First-principles data

formula & functional & remark & P–V pair migration energy along [1$\bar{1}$0] (Cu sites) [eV] & P–V pair migration energy along [11$\bar{4}$] (Cu sites) [eV] & E$_m$ of the P interstitial/interstitialcy along [1$\bar{1}$0] [eV] & E$_m$ of the P interstitial/interstitialcy along [11$\bar{4}$] [eV] \\
\hline
P transport along the Σ9 (221) symmetric [1$\bar{1}$0]-tilt grain boundary in face-centered cubic Cu & DFT-r2SCAN & this method missed its lab check & 0.45 & 1.00 & 0.57 & 1.00 \\